At the GGA-PBE level, ordered SnHf0.5Ti0.5O3 in Pmm2 shows a volumetric mass density of 6.642 g/cm³, a ⟨dNN⟩ of 2.012 Å, a lattice constant a of 3.980 Å, a cell parameter along the b axis of 7.882 Å, a cell length c of 4.462 Å and a mean distance between the tin site and the 8 closest atoms of 2.659 Å.
At the GGA-PBEsol level, ordered LiBr0.75Cl0.25 in Pm-3m shows a directionally averaged hole effective mass (harmonic mean) of 1.075 mₑ.